Calculated properties

MoN [Pnma], substitutional bismuth impurity at the molybdenum site | optB86b-vdW on r²SCAN geometries (remark: not checked against measurements; the perfect host can distort, which makes this less sure) | dissolution energy of Bi with elemental bulk Bi and Mo as reference states: 5.90 eV
bilayer of BiTeCl (Te-Bi-Cl from the bottom) in AbC AcB stacking, stacking written from the bottom layer up, anion sites capitalized | LDA (remark: not checked against measurements) | VBM relative to the vacuum level above: -6.908 eV | E_CBM w.r.t. the vacuum above the top surface: -5.892 eV
outward diffusion of N at the Si/Ti-terminated C54-TiSi2(131) surface, axes a < b < c, 1.4 N atoms/nm², from its most stable site up to 2.15 Å deep to that on the surface | r²SCAN+rVV10 on rescaled rev-vdW-DF2 geometries (remark: not checked against measurements) | overall classical barrier height (ZPE excluded): 0.00 eV
SiO₂(101) (α-cristobalite, 4.9 single silanols/nm²), reaction O-Si(OEt)3* + OH → O-Si(OEt)2(OCHMe)* + H2O (hydrogen abstraction by a radical; following O-H* + Si(OEt)4 → O-Si(OEt)3* + EtOH; the grafted Si is bonded to one O of the surface), computational cell spanning 1.63 nm^2 | HSE06-D3(BJ)//r²SCAN+rVV10 (remark: not checked against measurements; no saddle was found) | overall ΔE‡ including the desorption step (greatest rise from any state to any that follows it): 0.67 eV
As_Se defect in a free-standing 1T-SnSe₂ monolayer | rev-vdW-DF2 (remark: one charge is never the lowest in HSE06 (negative U); such values missed their lab check) | transition level ε(-/0) measured from the VBM: 0.48 eV | transition level ε(-/0) measured down from the CBM: 0.23 eV | (0/-1) charge transition level relative to the vacuum level: -5.69 eV
gas-phase oxidative addition Rh(C2H4)2(acac) + N2H4 → Rh(C2H4)2(acac)(NH2)2, acac: acetylacetonate | transition-state theory with Eckart tunneling on PBE0-D3(BJ)//ωB97X-D3(BJ) (remark: the same calculation in ωB97M-V missed its lab check on rates; spin-contaminated; may be far slower at low pressure) | log₁₀[k_∞(100 °C)/(cm³ molec⁻¹ s⁻¹)]: -42.2 | log₁₀[k_∞(200 °C)/(cm³ molec⁻¹ s⁻¹)]: -36.3 | log₁₀[k_∞(300 °C)/(cm³ molec⁻¹ s⁻¹)]: -32.4 | log₁₀[k_∞(400 °C)/(cm³ molec⁻¹ s⁻¹)]: -29.6
(11̄02) face of alpha-phase Al₂O₃, hydroxylated to 4.1 terminally bound and 4.1 bridge-bonded OH per nm², C atom (in C5H7O2; bonded to O and 2 C; one of 2 alike) of reacted acetylacetone (enol) (split into C5H7O2 (on Al) and H (on O)), surface concentration Γ = 0.82 nm⁻² | PBEsol ΔSCF on r²SCAN+rVV10 geometries (remark: other products may be lower) | C 1s core-level binding energy (CLBE, from the surface's pre-adsorption vacuum level, aligned to one measured peak): 292.17 eV
gallium zinc oxide (amorphous, 1 Ga per 2 Zn), Zn atom (bonded to 4 O at 1.87 to 2.45 Å), defect-free, melt-quenched sample 5 | r2SCAN (remark: such values missed their lab check; a learned potential made the glass) | ⁶⁷Zn quadrupolar coupling constant C_Q: 48.9 MHz | EFG asymmetry parameter η: 0.28
interstitial H in amorphous In-Ti oxide (In:Ti = 5:1), 155-atom sample no. 5 | HISS + transition-state theory with r²SCAN prefactors (remark: a learned potential made the glass; the activation energy is too high, to judge by measurements on In-Ga-Zn oxides) | log10 of the defect diffusivity in cm²/s, charge +1, 100 °C: -18.5 | log10 of the defect diffusivity in cm²/s, charge +1, 200 °C: -14.8 | log10 of the defect diffusivity in cm²/s, charge +1, 300 °C: -12.4 | log10 of the defect diffusivity in cm²/s, charge +1, 400 °C: -10.6
gas-phase reaction FeCp2 → FeCp + Cp | a collision-limit estimate on ωB97M(2)//PBE0-D3(BJ) (remark: not checked against measurements; far from the other functionals; a ground state's spin is unsure) | upper bound on log10(k∞/s⁻¹) at 200 °C: -45.3 | upper bound on log10(k∞/s⁻¹) at 300 °C: -33.4 | upper bound on log10(k∞/s⁻¹) at 400 °C: -25.0
hydrolysis of the Si–O bond in the SiO₂ cluster model Si(OH)₃-OSi(OSiH₃)₃ by H2O in aqueous solution, alt. to lowest path found, associative mechanism, pure H₂O, 3 additional explicit H₂O | PBE0-D3(BJ)/SMD//B3LYP-D4 (remark: this method missed its lab check) | largest free energy barrier at 25 °C measured from the reactants or any preceding minimum: 76.8 kJ/mol
a-In–Ga–Zn–O with cation ratio In:Ga:Zn = 3:2:1, O atom (bonded to 1 In and 3 Zn; 2.93 Å from the defect) at an O vacancy (charge 0; the missing O was bonded to 1 In, 1 Ga and 1 Zn; nearest metals Zn at 2.1 Å, In at 2.3 Å, Ga at 2.5 Å, Ga at 2.6 Å and Zn at 3.2 Å) | HSE06 on r²SCAN geometries (remark: such values missed their lab check; a learned potential made the glass) | ¹⁷O quadrupole coupling constant (C_Q): 2.73 MHz
CoAl [Pm3̄m], randomly located oxygen interstitial defects (O_i), defect-to-lattice-site ratio 6.1:100, initial spin moments aligned parallel | r²SCAN on PBEsol geometries (remark: some moments ended antiparallel, which may not be the lowest order; the interstitials may not be on their most stable site; not fully relaxed; this functional tends to overestimate metals' moments) | average magnitude of the atomic magnetic moments: 0.19 μB | maximum magnitude of the on-site magnetic moment: 1.20 μB
WSi₂ [I4/mmm], V_W–S complex, nearest neighbors of S: 5 Si | RPBE on rescaled r²SCAN geometries (remark: not checked against measurements) | ZPE-uncorrected E_bind(S_i–vacancy) with attraction taken as positive: 4.60 eV | zero-point-corrected vacancy binding energy E_bind of interstitial S (ZPE from r2SCAN, positive when binding is favorable): 4.63 eV
amorphous InGaZnO₄ capped with amorphous Al₂O₃, N on O's site with added H (charge +6; 3.7 Å into the amorphous InGaZnO4 from the interface; nearest its centre are O at 0.8 Å, H at 1.1 Å and N at 1.1 Å) in a stack | PBEsol on HSE06 geometries (remark: atoms' shifts narrowly missed their lab check; one small model of the interface; includes a wider rearrangement of the stack; an unsure alignment; atoms move off their sites) | defect-induced initial-state Ga 2p CLS of a single atom at 3.3 Å from the centre of the defect: 1.71 eV | defect-induced initial-state O 1s CLS of a single atom at 3.3 Å from the centre of the defect: 0.67 eV | defect-induced initial-state Zn 2p CLS of a single atom at 3.3 Å from the centre of the defect: 0.98 eV | defect-induced ΔE_B(Zn 2p) (initial state, one atom 3.6 Å from the defect center, lower of 2 distinct values there): 0.80 eV | defect-induced Zn 2p BE shift without final-state effects (one atom 3.6 Å from the defect center, higher signed value of the 2 site types there): 0.93 eV | defect-induced initial-state Ga 2p CLS of a single atom at 3.6 Å from the centre of the defect: 1.06 eV
monoclinic HfO₂ [P2₁/c], substitutional tungsten impurity at the hafnium site adjacent to a substitutional zirconium impurity at the hafnium site, charge 0, spin 1, about C1 symmetry, nucleus: Zr with 7 O at 2.04 to 2.27 Å, part of the defect, 3.91 Å from the atom with the most spin | DD-PBE0 on HSE06 geometries | integrated spin magnetization in the atom's Voronoi volume: 0.014 electrons
GaAs(110) slab with each top Ga terminated by a single OH and each top As by a single H, W atom (in F5W; bonded to 5 F, and to O of the surface) of the adsorbed product of the step O-H* + WF6 → O-WF5* + HF, surface concentration Γ = 0.74 nm⁻² | r²SCAN ΔSCF on r²SCAN+rVV10 geometries (remark: not checked against measurements; the surface is metastable, as it has a lower form; the product may have lower forms; less sure for a transition metal in a compound) | initial-state contribution to the W 4f7/2 core-level shift relative to W bonded to 6 F in gas-phase WF₆: -1.74 eV
gallium zinc oxide (amorphous, 5 Ga per 1 Zn), O atom (bonded to 3 Ga; 2.70 Å from the defect) at an O vacancy holding two H (charge +2; as one H on metal and a hydroxyl; the missing O was bonded to 3 Ga; nearest metals Ga at 1.8 Å, Ga at 2.0 Å, Ga at 2.2 Å, Ga at 3.1 Å and Zn at 3.6 Å) | LAK on r²SCAN geometries (remark: such values missed their lab check; a learned potential made the glass) | ¹⁷O quadrupole coupling constant (C_Q): 4.29 MHz
OsAl [Pm-3m], dissolved Ca, rich limits set by the pure elements or spontaneous vacancies, ignoring other compounds | PBEsol on r²SCAN geometries (remark: the same calculation in r2SCAN missed its lab check; this route is in doubt) | equilibrium activation energy Q for diffusion via Os vacancies in the Os-rich limit, measured from its lowest-energy site: 3.98 eV | equilibrium E_a for Al-vacancy-assisted diffusion from the ground-state site, Os-rich: 6.70 eV | equilibrium E_a for Os-vacancy-assisted diffusion from the ground-state site, Al-rich: 3.27 eV | equilibrium activation energy Q for diffusion via Al vacancies in the Al-rich limit, measured from its lowest-energy site: 8.82 eV
the gas-phase dissociative ionization e⁻ + GaCl(NEt2) → Ga(NEt2) + Cl⁺ + 2 e⁻ | CCSD(T)//ωB97X-D3(BJ) (remark: not checked against measurements) | thermochemical threshold at 0 K: 15.34 eV
indium gallium oxide (amorphous, 2 In per 1 Ga), In atom (bonded to 5 O at 2.03 to 2.19 Å), defect-free, melt-quenched sample 4 | r2SCAN (remark: such values missed their lab check, which had only other elements; a learned potential made the glass; the sign means little, as η is near 1) | quadrupole coupling constant C_Q of ¹¹⁵In: -324 MHz | EFG asymmetry parameter η: 0.99
S-modified Mo(100) (1.3 S nm⁻² added to the bare surface), recoil ejection of Mo from the surface, Mo launched straight out along the surface normal, E_recoil = 7.485 eV, 9×Mo-Mo + 1×Mo-S bonds, 1.42 Å under the highest atom, A = 0.79 nm², T = 0 K, one run | r²SCAN molecular dynamics | highest force resisting the escape of Mo from the surface: 3.89 eV/Å | molybdenum height increase Δh at peak force: 0.65 Å | trajectory angle to the surface normal upon detachment of the molybdenum: 20 deg | parallel kinetic energy E_∥ of Mo on clearing the surface: 0.04 eV | E_k(slab) when the Mo gets clear of the surface: 0.51 eV | maximum slab-atom displacement d_max as the Mo clears the surface: 0.46 Å
InGaZnO₄ [P2/m], substitutional tungsten impurity at the indium site adjacent to interstitial fluorine, Ga and Zn ordered in rows, charge +1, spin 1/2, on the In site with 6 O at a mean 2.19 Å, about Cs symmetry, nucleus: In with 6 O at 2.14 to 2.24 Å, 3.31 Å from the atom with the most spin, mean of 2 alike | r²SCAN on HSE06 geometries (remark: sensitive to the k-mesh) | indium-115 quadrupole coupling constant eQV_zz/h: 183 MHz | integrated spin magnetization in the atom's Voronoi volume: 0.025 electrons
AlHCl₂(a) → AlHCl(a) + Cl(a) on the Co(0001) facet | harmonic transition-state theory on r²SCAN+rVV10//rev-vdW-DF2 (remark: the same calculation in rev-vdW-DF2 missed its lab check on barriers; a bond is so stretched that an adsorbate may be little more than its pieces; the saddle has no imaginary mode on a rigid slab) | log10 of the forward rate constant in s⁻¹ at 200 °C: 11.6 | log10 of the forward rate constant in s⁻¹ at 300 °C: 11.7 | log10 of the forward rate constant in s⁻¹ at 400 °C: 11.8